Task: estimate the SCAN+rVV10 result for Ga2AlPSe3 (Cm) (on the lattice of Ga2AlAsSe3).
Answer: calculated minimum direct band gap 0.692 eV

Task: estimate the DFT-LDA result for NaNbO3 (P4mm) (under +1.8% shear between [001] and [110]).
Answer: CBM effective mass 0.42 m₀

Q: What does r2SCAN meta-GGA give for LiAgCu4Ga2S8 (Amm2) (+2% biaxial strain in the (010) plane, other dimensions held) (remark: doubtful)?
A: The strain energy per atom is 6.898 meV per atom.

Q: What does DFT (PBEsol) give for Ga2Nb3W3 (R32) (+1.5% (11-20) biaxial strain, out-of-plane dimension fixed)?
A: The near-Fermi-level density of states (DOS, window half-width ≈ 0.2 eV) is 1.043 states/eV per atom, the strain energy per atom is 10.38 meV per atom and the average in-plane stress (tensile positive) is 6.782 GPa.